Computed values

An indium-on-silicon substitution in alpha-Si3N4 (Wyckoff 6c, CN = 4 (N), d_avg = 1.74 Å) was studied in DD-RSH-CAM, where its distance from the In atom to its nearest neighbour, N (charge +1) equals 2.04 Å, its displacement of the In atom from the lattice site (charge +1) equals 1.58 Å, its distance from the In atom to its nearest neighbour, N (charge 0) equals 1.97 Å, its displacement of the In atom from the lattice site (charge 0) equals 0.22 Å, its distance from the In atom to its nearest neighbour, N (charge -1) equals 1.99 Å and its displacement of the In atom from the lattice site (charge -1) equals 0.11 Å.